- CrAuSe4 (space group P2/m), Ta(Cr) defect, sublattice concentration 1/4: SOGGA11-X computed ε(lowest unoccupied) − ε(highest occupied) 0.000 eV, total magnetic moment per cell 3 μB, maximum local spin moment 3.169 μB
- Hf2SeTe3 (space group P-3m1), I(Se) defect, sublattice concentration 1/6: BEEF-vdW computed ε(lowest unoccupied) − ε(highest occupied) 0.000 eV
- Hg2Zn2STe3 (space group Cm): optB88-vdW computed ε(lowest unoccupied) − ε(highest occupied) 0.054 eV
- MnHg7S8 (space group P-4m2), well-separated dopants: r²SCAN+rVV10 computed ε(lowest unoccupied) − ε(highest occupied) 0.000 eV